First-principles data

Q: What does HISS give for a sheet of Sb4STe5?
A: The electron affinity is 4.25 eV.

Q: What does hybrid DFT (HSE06) give for the (001) BaH4O2Br2 surface (C2/c) (film thickness 15.2 Å)?
A: The ionization potential is 7.22 eV.

Q: What does hybrid DFT (HSE06) give for boron substituting for silicon in Cu2MnSiSe4 (I-42m) (on 1 of 4 sublattice sites) (remark: doubtful: it includes the strain energy of another functional's geometry)?
A: The substitution energy is 1.78 eV.

Q: What does hybrid DFT (HSE06) give for Zr substituting for Ta in Cr2Ta2C3 (P-1) (1 in 10)?
A: The density of states within about 0.4 eV of the Fermi level is 0.262 states/eV per atom.